DFT results

According to r2SCAN meta-GGA, CaScCu₂Si₂ (space group P3̄m1) has a single-crystal elastic constant C11 of 204 GPa, a single-crystal elastic constant C12 of 38.0 GPa, a single-crystal elastic constant C13 of 53.5 GPa, a single-crystal elastic constant C33 of 95.4 GPa, a single-crystal elastic constant C44 of 44.6 GPa and a single-crystal elastic constant C14 of 7.0 GPa.
At the r2SCAN meta-GGA level, BaCu₂As₂ (space group P4/nmm) shows an interband imaginary permittivity ε″ at 0.5 eV of 47, an interband imaginary permittivity ε″ at 0.75 eV of 28, an interband imaginary permittivity ε″ at 1 eV of 9.4, an interband imaginary permittivity ε″ at 1.25 eV of 6.3, an interband imaginary permittivity ε″ at 1.5 eV of 5.4 and an interband imaginary permittivity ε″ at 2 eV of 3.8.
According to r2SCAN+SOC, Rb₂Li₂ThTe₄ (space group C2/m) has an energy separation of the spin-split valence bands of 0.00 meV, a valence-band spin-splitting coefficient α of 0.00 eV Å, an energy separation of the spin-split conduction bands of 0.00 meV and a k-linear conduction-band spin-splitting coefficient of 0.00 eV Å.
According to r2SCAN meta-GGA, Y₃V₂N₆ (space group I4/mmm) has a CIE L* of 68, a color coordinate a* of 1, a b* of -2 and a chroma (C*ab) of 2.